We ran DD-r²SCAN on a vacancy of O next to a vacancy of Zn in wurtzite ZnO (P63mc) (in its lowest form at each charge) (remark: not checked against measurements) and found that its defect relaxation volume in charge state +1 at E_F = E_VBM is 10.8 Å^3, its trace of the relaxation volume tensor for q = +1, E_F at the CBM is 13.2 Å^3, its formation energy shift per percent of tensile biaxial (001) strain, q = +1, at E_F = E_V is -133 meV/%, its dE_f/dε for uniaxial stress ∥ [100] (ε > 0 in tension, q = +1, E_F = E_VBM, min. over orientations) is -47 meV/% and its maximum strain derivative of the defect formation energy over orientations, uniaxial tension along [100], charge state +1, Fermi level at the VBM is -26 meV/%. We ran HSE06 on a Bᵢ center in cubic diamond (carbon) (minimum-energy configuration at every charge state) and found that its defect relaxation volume in charge state +1 at E_F = E_VBM is 10.8 Å^3, its trace of the relaxation volume tensor for q = +1, E_F at the CBM is 11.7 Å^3, its lowest (most negative or least positive) strain derivative of the formation energy among defect orientations, (001) biaxial tension, charge state +1, Fermi level at the valence band maximum is -676 meV/%, its largest (most positive) strain derivative of the formation energy among defect orientations, (001) biaxial tension, charge state +1, Fermi level at the valence band maximum is -326 meV/%, its dE_f/dε for uniaxial stress ∥ [110] (ε > 0 in tension, q = +1, E_F = E_VBM, min. over orientations) is -334 meV/% and its maximum strain derivative of the defect formation energy over orientations, uniaxial tension along [110], charge state +1, Fermi level at the VBM is -109 meV/%. We ran r2SCAN on Ge_Si–V_Si in 3C-silicon carbide (ground-state configuration along the migration path) (remark: not checked against measurements) and found that its relaxation volume of the defect with charge 0 is -6.1 Å^3. When off-center substitutional F at the Si site in titanium disilicide (Cmcm) (4c silicon site, first neighbor another silicon atom 2.51 Å away) is calculated with r2SCAN, the relaxation volume in a 216-site supercell is 3.2 Å^3, the d_min(defect–Ti) is 2.15 Å, the off-center displacement of the F defect atom is 0.76 Å and the Bader charge on the F point-defect atom is -0.82 e. We ran r2SCAN on a vacancy of Al next to interstitial H in α-Al2O3 (R-3c) (in its lowest form at each charge) (remark: not checked against measurements) and found that its defect relaxation volume in charge state -2 at E_F = E_VBM is 4.1 Å^3, its trace of the relaxation volume tensor for q = -2, E_F at the CBM is -11.8 Å^3, its formation energy shift per percent of tensile biaxial (001) strain, q = -2, at E_F = E_V is -229 meV/%, its dE_f/dε for uniaxial stress ∥ [100] (ε > 0 in tension, q = -2, E_F = E_VBM, min. over orientations) is -99 meV/% and its maximum strain derivative of the defect formation energy over orientations, uniaxial tension along [100], charge state -2, Fermi level at the VBM is -52 meV/%. We ran HSE06 on Li_Ga–Fᵢ in wurtzite gallium nitride (minimum-energy configuration at every charge state) (remark: not checked against measurements) and found that its defect relaxation volume in charge state -1 at E_F = E_VBM is 9.1 Å^3, its trace of the relaxation volume tensor for q = -1, E_F at the CBM is 3.0 Å^3, its formation energy shift per percent of tensile biaxial (001) strain, q = -1, at E_F = E_V is -51 meV/%, its dE_f/dε for uniaxial stress ∥ [100] (ε > 0 in tension, q = -1, E_F = E_VBM, min. over orientations) is -22 meV/% and its maximum strain derivative of the defect formation energy over orientations, uniaxial tension along [100], charge state -1, Fermi level at the VBM is -8 meV/%. We ran RPBE on a Hᵢ center in MnP-type nickel monosilicide (Pnma) (ground-state configuration along the migration path) (remark: not checked against measurements) and found that its Ω_rel is 3.2 Å^3. When interstitial O in beta-Si3N4 (P63/m) (in the lowest form on its migration path) is calculated with r2SCAN (remark: not checked against measurements), the relaxation volume of the defect with charge 0 is 2.6 Å^3.